compound; system; theory; remark; infrared band strength per cell for out-of-plane polarisation [km/mol]
Cl-terminated Si(001)-(2×1); "band of the symmetric Si-Cl stretch of Cl bonded to Si (mixed with the Ge-Si stretch of Si bonded to three Cl and Ge; skeletal bend at Si bonded to three Cl and Ge; one mode per cell) at the reacting site after the step SiCl2(g) + Cl* → SiCl3* (at a surface Ge atom next to Ge), 2.4 nm² cell"; r²SCAN+rVV10; "not checked against measurements; this method's intensities are noisy on Si and Ge, and weak ones by twofold or more; the product may have lower forms"; 20
alpha-cristobalite SiO₂ (101) surface carrying 4.9 × 10¹⁴ single silanols/cm²; "band of the bend of OH bonded to Hf (mixed with the torsion of OH bonded to Si; Hf-O stretch of OH bonded to Hf; one mode per cell) at the reacting site after the step Hf-O-H* + ZrCl4 → Hf-O-ZrCl3* + HCl (earlier: HfCl4 binds at O-H and loses Cl as HCl, then H2O replaces the grafted group's Cl with OH, releasing HCl (three times)), 1.6 nm² cell"; DFT-PBEsol; "not checked against measurements; the product may have lower forms"; 8.6
GaN(0001), with NH2 on three in four of the top Ga atoms and NH3 on the rest; "band of the antisymmetric N-H stretch of weakly hydrogen-bonded NH2 bonded to Ga (the lower in wavenumber of 2 such; 3 modes per cell), 1.0 nm² cell"; rev-vdW-DF2; "not checked against measurements; the slab has an unscreened polarization field"; 0.0
β-Si₃N₄(0001) with surface densities of 6.0 nm⁻² for NH₂ and 6.0 nm⁻² for NH; "band of the Si-N stretch of NH2 bonded to Si (mixed with the motion of the slab's own bonds; 3 modes per cell) at the reacting site after the step N-H* + MoF6 → N-MoF5* + HF, 1.5 nm² cell"; rev-vdW-DF2; "not checked against measurements; the product may have lower forms"; 36
hydroxylated α-Al2O3(0001), with 15.3 bridging OH per nm²; "band of the symmetric Mo-F stretch of F bonded to Mo (mixed with the bend of OH bonded to two Al; one mode per cell) at the reacting site after the step O-H* + O-MoF5* → (O)2MoF4* + HF (earlier: MoF6 binds at O-H and loses F as HF), 1.4 nm² cell"; DFT-PBEsol; "not checked against measurements; the product may have lower forms; less sure, as it couples to atoms that were held"; 41